Ti₂CuAl (Pmmm, no. 47) / DFT (PBEsol) / V/N: 14.7 Å3/atom
ordered W₀.₅Mo₀.₅Co₃ (P6̄m2, no. 187), at 5 GPa / DFT (r2SCAN) (remark: doubtful) / V/N: 11.1 Å3/atom